Computed values

TlOs(SO4)2 (No. 12) by DFT (r2SCAN) -> formation energy from the elements -1.19 eV/atom
Cs2RbLiS2 (P21/m) by DFT (r2SCAN) -> formation energy from the elements -1.27 eV/atom
strontium copper sulfide Sr4Cu2S3 (No. 164) by DFT (r2SCAN) -> formation energy from the elements -1.61 eV/atom
sodium chromium oxide Na2CrO3 (No. 36) by r2SCAN+U -> formation energy from the elements -2.01 eV/atom